Calculated properties

At the PBEsol level, AlMnFe2 (I4/mmm) (remark: relaxed again into space group I4/mmm) shows a highest spin polarisation of the phonon-limited conductivity along any direction of 0.00 %, a magnitude of the mean phonon-limited current spin polarization of 0.00 % and an e-ph-limited resistivity at room temperature, minimised over current direction of 165.43 μΩ·cm.